DFT results

DFT-LDA gives GeSi₁₃ in R3 a heat of formation of 0.00 eV per atom.
PET-MAD-S 1.6 (machine-learned potential) gives TaNbN₂ in P-62m a heat of formation of -1.37 eV per atom.
DFT (PBEsol) gives MgTaNbO6 in P42nm a heat of formation of -2.89 eV per atom.
r²SCAN+rVV10 gives Sn₃C₂Ge in Pm (remark: doubtful: it includes the strain energy of another functional's geometry) a heat of formation of 0.68 eV per atom.
DFT (PBEsol) gives Cu₂GaBTe₄ in I-4 a heat of formation of -0.01 eV per atom.
DFT (PBE) gives GeSiO₄ in P-6m2 a heat of formation of -2.14 eV per atom.
DFT (r2SCAN) gives Hf3TiC4 in Cmmm (remark: doubtful: it includes the strain energy of another functional's geometry) a heat of formation of -1.11 eV per atom.
DFT-LDA gives NbW₃Se₈ in Pmm2 (remark: doubtful: it includes the strain energy of another functional's geometry) a heat of formation of -0.66 eV per atom.